DFT results

1L-GeSe in the SnS-type phase, at -4% biaxial strain, in a form with no polar shift, on the polar form's lattice
functional: r²SCAN+rVV10
remark: not checked against measurements; the gap closes away from the polar form, so it's sensitive to the k-mesh
total energy with respect to the polar structure: 346.89 meV per 4-atom cell

Lu7Te (space group Cmcm), r2SCAN structure, axes a < b < c
functional: r²SCAN + SOC
remark: a lower, magnetic state may exist
ρ₀λ product along a (constant mean free path approximation): 12.7 ×10⁻¹⁶ Ω m²
ρ₀λ product along b (constant mean free path approximation): 63.9 ×10⁻¹⁶ Ω m²
resistivity–mean free path product for transport along c, constant-λ approximation: 87.5 ×10⁻¹⁶ Ω m²
ρλ (constant λ, from direction-averaged σ): 28.3 ×10⁻¹⁶ Ω m²

amorphous Si3N4 with 4.3 NH2 and 4.3 NH per nm², full inhibitor layer of phenol (bound by phenol → C6H5O* + H*, opening a bond of the surface), 1.16 nm² cell, 1.7 molecules per nm²
functional: r²SCAN+rVV10
remark: this method missed its lab check on layers' densities and losses; one patch of a glass that a learned potential made; sensitive to the site; the slab has a lower form
average ΔE of reaction per molecule: -1.85 eV
ΔE_rxn for re-adsorbing the most weakly bound molecule: -1.81 eV

substitutional W on Sc sites at the Σ5 (210)[001] STGB in L1₂ Al3Sc, 2.68 solute atoms per nm²
functional: PBEsol + Landauer transport
remark: the same calculation in r2SCAN missed its lab check on pure metals' clean boundaries; may not be converged
increase in resistance-area product over the clean boundary: 0.67 fΩ m²
area-specific resistance: 2.15 fΩ m²
average probability of electron reflection: 55.5 %
Landauer conductance divided by cross-sectional area: 0.2576 ×10¹⁵ S/m²